Computed values

According to GGA-PBEsol, the (10-11) surface of Y<sub>4</sub>Ir<sub>2</sub>Pd [R-3m] (12.3 Å thick film) has a N(E) within ~0.2 eV of E<sub>F</sub> of 0.697 states/eV per atom.
According to DFT-LDA, Mo3CrC4 [Imm2] has a N(E) within ~0.2 eV of E<sub>F</sub> of 0.264 states/eV per atom.
According to HSE, the (010) surface of Al<sub>2</sub>AsSb [R-3m] (9.5 Å thick film) (remark: doubtful) has a N(E) within ~0.2 eV of E<sub>F</sub> of 0.277 states/eV per atom.
At the WC level, a (010) thin film of Ru<sub>3</sub>Ga<sub>2</sub>Al (film thickness ~13 Å, {110}-oriented with respect to the parent cubic axes, Si in place of the outermost Ga) shows a N(E) within ~0.2 eV of E<sub>F</sub> of 0.773 states/eV per atom.
According to HISS, the (010) surface of NiGeP3 [Cc] (5.3 Å film) has a N(E) within ~0.2 eV of E<sub>F</sub> of 0.380 states/eV per atom.
According to WC, the (010) surface of TiMo [Pmmn] (11.0 Å film) has a N(E) within ~0.2 eV of E<sub>F</sub> of 1.245 states/eV per atom.
According to TM, Pt<sub>2</sub>PdTe<sub>6</sub> [P-31m] has a N(E) within ~0.2 eV of E<sub>F</sub> of 0.369 states/eV per atom.
According to optB88-vdW, Ag<sub>2</sub>Cu<sub>3</sub>In [Cm] has a N(E) within ~0.2 eV of E<sub>F</sub> of 0.298 states/eV per atom.
According to HSE, Ba<sub>2</sub>Cu<sub>3</sub>Se<sub>2</sub>O<sub>2</sub> [I4/mmm] has a N(E) within ~0.2 eV of E<sub>F</sub> of 0.183 states/eV per atom.
According to r2SCAN+SOC, VRh<sub>8</sub> [I4/mmm] has a N(E) within ~0.2 eV of E<sub>F</sub> of 1.035 states/eV per atom.
At the r2SCAN+rVV10 level, the (110) surface of XA-type Fe<sub>2</sub>CoSi (7.8 Å thick film) (remark: doubtful) shows a N(E) within ~0.2 eV of E<sub>F</sub> of 0.524 states/eV per atom and a degree of spin polarisation around E<sub>F</sub> of -38.28 %.
According to r²SCAN, CaY4Rh5 [P4/mmm] has a N(E) within ~0.2 eV of E<sub>F</sub> of 0.419 states/eV per atom.
According to r2SCAN+rVV10, the (110) surface of YTi<sub>2</sub>Co<sub>3</sub> [P4/mmm] (8.4 Å thick film) has a N(E) within ~0.2 eV of E<sub>F</sub> of 0.918 states/eV per atom.
At the DFT-LDA level, Sc2CuGa2 [P4/mbm] shows a N(E) within ~0.2 eV of E<sub>F</sub> of 0.675 states/eV per atom.
At the r²SCAN level, the (100) surface of BaCoSi<sub>2</sub> [Pmmn] (7.7 Å thick film) shows a N(E) within ~0.2 eV of E<sub>F</sub> of 0.825 states/eV per atom.
According to rSCAN, a (010) thin film of MoCr (film thickness ~11 Å, {110}-oriented with respect to the parent cubic axes, Ta in place of the outermost Cr) has a N(E) within ~0.2 eV of E<sub>F</sub> of 0.774 states/eV per atom.
At the HSE level, the (100) surface of CaLa<sub>2</sub>O<sub>2</sub> [I4/mmm] (8.2 Å thick film) (remark: doubtful) shows a N(E) within ~0.2 eV of E<sub>F</sub> of 0.522 states/eV per atom.
According to GGA-PBEsol, Ti<sub>5</sub>MoCu<sub>2</sub> [I4/mmm] has a N(E) within ~0.2 eV of E<sub>F</sub> of 1.306 states/eV per atom, a Hill-averaged shear modulus G<sub>H</sub> of 39.42 GPa, an aggregate Young's modulus Y (VRH) of 108.3 GPa, an elastic stiffness coefficient c<sub>11</sub> of 214.8 GPa, an elastic stiffness coefficient c<sub>12</sub> of 101.5 GPa and an elastic stiffness coefficient c<sub>13</sub> of 121.0 GPa.
According to GGA-PBEsol, a (001) thin film of NiFe<sub>2</sub>Se<sub>4</sub> (with a thickness of about 10 Å) has a N(E) within ~0.2 eV of E<sub>F</sub> of 0.921 states/eV per atom, a degree of spin polarisation around E<sub>F</sub> of -20.18 % and a largest local magnetic moment (spin contribution) of 2.088 Bohr magnetons.
According to HSE, the (11-20) surface of Ta<sub>2</sub>MoCrN<sub>4</sub> [P-6m2] (4.2 Å thick film) has a N(E) within ~0.2 eV of E<sub>F</sub> of 0.312 states/eV per atom.
At the GGA-PBEsol level, the (110) surface of Sr2MgZn [P4/mmm] (11.0 Å film) (remark: doubtful) shows a N(E) within ~0.2 eV of E<sub>F</sub> of 0.959 states/eV per atom.
According to DFT-LDA, the (11-20) surface of Mg<sub>2</sub>YCu<sub>2</sub>Ge<sub>2</sub> [R-3m] (6.3 Å thick film) (remark: doubtful: the cells may differ in a second way, such as a distortion that only some of them made, so their differences needn't come from the stated change) has a N(E) within ~0.2 eV of E<sub>F</sub> of 0.497 states/eV per atom.
At the optB86b-vdW+SOC level, the (11-20) surface of CeAl<sub>2</sub>Ge<sub>2</sub> [P-3m1] (6.4 Å thick film) shows a N(E) within ~0.2 eV of E<sub>F</sub> of 1.794 states/eV per atom, a largest local magnetic moment (spin contribution) of 0.885 Bohr magnetons and a maximum absolute m<sub>orb</sub> over all atomic sites of 0.721 Bohr magnetons.
At the PBEsol+SOC level, the (100) surface of TiMn<sub>2</sub>Ga<sub>5</sub> [I4/mmm] (3.8 Å thick film) shows a N(E) within ~0.2 eV of E<sub>F</sub> of 1.118 states/eV per atom, a largest local magnetic moment (spin contribution) of 3.243 Bohr magnetons and a maximum absolute m<sub>orb</sub> over all atomic sites of 0.011 Bohr magnetons.
At the GGA-PBEsol level, the (100) surface of SrNbO<sub>3</sub> [I4/mcm] (11.3 Å thick film) shows a N(E) within ~0.2 eV of E<sub>F</sub> of 0.351 states/eV per atom.
At the r2SCAN+rVV10 level, WCoPt [Imm2] shows a N(E) within ~0.2 eV of E<sub>F</sub> of 0.711 states/eV per atom and an average band velocity magnitude at E<sub>F</sub> of 4.324 10⁵ m/s.
At the DFT-LDA level, the (110) surface of FeCoNi<sub>3</sub> [I4mm] (6.9 Å thick film) shows a N(E) within ~0.2 eV of E<sub>F</sub> of 1.445 states/eV per atom, a degree of spin polarisation around E<sub>F</sub> of -74.37 % and a largest local magnetic moment (spin contribution) of 2.886 Bohr magnetons.
According to GGA-PBEsol, the (110) surface of HfPd<sub>5</sub>In<sub>4</sub> [P4/mmm] (9.4 Å thick film) (remark: doubtful) has a N(E) within ~0.2 eV of E<sub>F</sub> of 0.425 states/eV per atom.
At the DFT-LDA level, the (0001) surface of Mg<sub>3</sub>YZn<sub>3</sub> [P6<sub>3</sub>/m] (11.4 Å thick film) shows a N(E) within ~0.2 eV of E<sub>F</sub> of 0.594 states/eV per atom.
At the LDA+SOC level, the (110) surface of V<sub>3</sub>W [Fm-3m] (4.3 Å thick film) shows a N(E) within ~0.2 eV of E<sub>F</sub> of 1.497 states/eV per atom.
At the r²SCAN level, the (100) surface of V9Ir [C2/m] (12.0 Å film) shows a N(E) within ~0.2 eV of E<sub>F</sub> of 1.248 states/eV per atom.
According to r2SCAN+SOC, the (100) surface of YPd<sub>3</sub>Au<sub>4</sub> [Immm] (9.9 Å thick film) has a N(E) within ~0.2 eV of E<sub>F</sub> of 0.358 states/eV per atom.